Simulation summary

- VMo3S4Se4 in P3m1, No. 156, +1% biaxial strain in the (0001) plane, other dimensions held: PBE+D3(BJ) avg. NN distance rNN 2.437 Å, smallest first-neighbour distance of molybdenum 2.410 Å, largest Mo–ligand distance in the first coordination shell 2.531 Å
- titanium orthosilicate in P-3m1, No. 164, at 6 GPa: GGA-PBE cell volume per atom 19.6 Å3/atom
- TiMoS4 (titanium molybdenum sulfide) in P-6m2, No. 187: GFN1-xTB (tight binding) (remark: doubtful: it relaxed to a cell whose proportions differ from the given one's by over 8%) GH 18.26 GPa, isotropic Young's modulus in the Voigt–Reuss–Hill (VRH) scheme 49.27 GPa, elastic tensor component C11 138.6 GPa, elastic tensor component C12 49.44 GPa, elastic tensor component C13 15.42 GPa
- cubic calcium ruthenium trioxide in Pm-3m, No. 221, on the lattice of SrRuO3: DFT-LDA net magnetic moment μ 0.19 μB/atom
- PtHfS2Te2, 2D slab, +3% uniaxial strain in its plane, at right angles to a shortest lattice vector, other dimensions held: PET-MAD-S 1.6 (machine-learned potential) total energy per atom referenced to zero strain 4.608 meV per atom, uniaxial membrane stress (negative in compression) 1.234 N/m
- CaZnO2 (calcium zinc oxide) in R-3m, No. 166: MACE-MPA-0 (machine-learned potential) lowest optical phonon frequency at Γ (imaginary shown as negative) 83.08 cm⁻¹
- Sn2GeSiO8 in I-4, No. 82, +1.6% biaxial strain in the (110) plane: revTPSS me* 0.20 mₑ
- ordered Ge0.5625Si0.4375 in Cm, No. 8: GFN1-xTB (tight binding) cell volume per atom 23.3 Å3/atom